Simulation summary

PdU₂S₄ (121) surface (space group Fdd2), S-terminated, with Pd₂US beneath, from the bulk band edges by r2SCAN => electron affinity 4.12 eV
Rb₃Mn₂Cl₇ (112) surface (space group I4/mmm), Rb-terminated, with Cl and 2 Cl beneath, from the bulk band edges by r²SCAN+U+rVV10 => electron affinity 1.39 eV
V₅S₈ (100) surface (space group C2/m), S-terminated, with S and 3 V beneath, from the bulk band edges by r2SCAN => electron affinity 4.77 eV
SrCd₂Sb₂ (0001) surface (space group P-3m1), Cd-terminated, with Sb beneath, from the bulk band edges by HSE06 => electron affinity 3.59 eV
CsUO₂(SeO₃)Cl (010) surface (space group P2₁/c), terminated by half a plane of Cs, with O, Cl, 2 O, USe, O, O, O, O, USe, 2 O, Cl, O, 2 Cs and O beneath, from the bulk band edges by r2SCAN => electron affinity 4.23 eV
BaAlSiH (10-10) surface (space group P3m1), AlH-terminated, with Si beneath, from the bulk band edges by HSE06 => electron affinity 4.64 eV
Al2GeO4F2 (space group Pnma), (110) surface, ending in half a plane of O over Al, O, O, GeF2, AlO, AlO, GeF2, O, O, Al and 2 O, from the bulk band edges by HSE06 => electron affinity 2.74 eV
Mg3Hg2Se5 (space group I-4m2), (100) surface, ending in Mg3Hg2Se5 over Mg3Hg2Se5, from the bulk band edges by r²SCAN+rVV10 => electron affinity 4.85 eV